Computed values

| Crystal | Symmetry | System | Functional | Remark | Result |
|---|---|---|---|---|---|
| V2N | P-31m | interstitial C, most stable site, C next to 6 V and 1 N, host N displaced off the lattice sites | r2SCAN | - | minimum C-V distance 1.96 angstrom; minimum C-N distance 2.53 angstrom; d(C–nearest occupied ideal V site) 1.88 angstrom; distance from C to the nearest N vacancy 2.1 angstrom |
| MgO | Fm-3m | interstitial C, charge +4, no free-carrier scattering, 1e20 defects/cm³ | PBEsol (partly with r2SCAN force constants) + T-matrix and Boltzmann transport | the same calculation in r2SCAN missed its lab check on dopants that give free carriers; the defect's scattering is probably a little low | average phonon-defect relaxation rate 1/τ at 2 THz, force-constant change only 14 ns⁻¹; average phonon-defect relaxation rate 1/τ at 3 THz, force-constant change only 56 ns⁻¹; average phonon-defect relaxation rate 1/τ at 4 THz, force-constant change only 200 ns⁻¹; average phonon-defect relaxation rate 1/τ at 6 THz, force-constant change only 260 ns⁻¹; average phonon-defect relaxation rate 1/τ at 8 THz, force-constant change only 310 ns⁻¹; average phonon-defect relaxation rate 1/τ at 12 THz, force-constant change only 380 ns⁻¹ |
| one Re atom on free-standing monolayer 1H-WSe2 with two neighbouring Se vacancies in the upper face | - | where it lands from below | r2SCAN+rVV10 | - | Bader charge of Re 0.23 e; μ_Re (Hirshfeld) 0.10 μB; net magnetic moment (spin) 1 μB; shortest Re-W distance 2.41 angstrom; shortest Re-Se distance 2.47 angstrom |
| an extra Mo atom in amorphous SrTiO3 | - | charge +6, Fermi level at mid-gap, mean over cells' lowest sites | r2SCAN | not checked against measurements; a learned potential made the glass | E_sol vs. bulk Mo -0.02 eV; solution energy referenced to the isolated Mo atom -5.64 eV |